Calculated properties

Q: What does MACE-MPA-0 (machine-learned potential) give for hexagonal SrAlSi(11-20) surface (space group P-6m2) (6.4 Å film)?
A: The surface energy is 0.91 J/m2.

Task: estimate the DFT-PBEsol result for rhombohedral CdZnS2(11-20) surface (space group R3m) (5.9 Å film).
Answer: surface energy 0.42 J/m2

Q: What does PET-MAD-S 1.6+D3(BJ) (machine-learned potential) give for orthorhombic BaSrF2Cl2(110) surface (space group Imma) (6.5 Å film)?
A: The surface energy is 0.64 J/m2.

Q: What does PET-OMAD-S (machine-learned potential) give for NiAs-type ZrTe(11-20) surface (5.6 Å film)?
A: The surface energy is 0.97 J/m2.